Calculated properties

V-Mo compound V₁₃Mo₃ [Amm2], neutral Mo vacancy (Vac(Mo)) (next to 3 Mo and 11 V), supercell of 32 atoms, under molybdenum-rich conditions by HSE06 hybrid DFT (remark: doubtful: it includes the strain energy of another functional's geometry) -> formation energy 3.09 eV
lithium aluminum sulfide Li₅AlS₄ [P2₁/m] by HSE06 hybrid DFT -> calculated widest gap near the Fermi level 4.682 eV, calculated gap between filled and empty levels 4.682 eV
K₅H₄F(100) surface [Immm], t_film = 3.9 Å by DFT-LDA -> calculated band gap 2.62 eV
RbScGaF7 [Amm2] by DFT (PBEsol) -> static dielectric constant 10.4
TiTaMoRu [F-43m], Bi substituting for Ta, 1 in 8 by HSE06 hybrid DFT -> substitution energy 2.05 eV
Ba-Cu-In compound Ba₃CuIn [C2/m] by DFT (PBEsol) -> bulk modulus 15 GPa
Zr2TiVS8 [P2/m], Se substituting for S (site 4 of 4), 1 in 16 by SOGGA -> density of states within about 0.4 eV of the Fermi level 0.299 states/eV per atom, spin polarisation near the Fermi level 63.99 %, net spin moment of the cell 2.002 μB, largest spin moment on one atom 1.334 μB
strontium copper silver arsenide Sr₂Cu₇AgAs₄ [Cc], widely separated impurity pair by r2SCAN meta-GGA -> shortest distance between the two Ag atoms 4.698 Å